First-principles data

We ran r2SCAN+rVV10 on Hf(NO3)4 adsorbed on a full inhibitor layer of (dimethylamino)trimethylsilane (bound by SiMe3(NMe2) + H* → SiC3H9* + C2H7N; 2.5 per nm²), less one molecule per cell, on amorphous HfO2 with 6.7 OH per nm² (1.19 nm² cell) (remark: one patch of a glass that a learned potential made) and found that its shortest distance from the molecule's O to the surface's Hf is 2.23 Å, its shortest distance from the molecule's Hf to the surface's O is 2.16 Å, its precursor Hf height relative to the top of the undisturbed layer (highest heavy atom) is -2.3 Å and its Bader charge of the adsorbate is -0.25 e.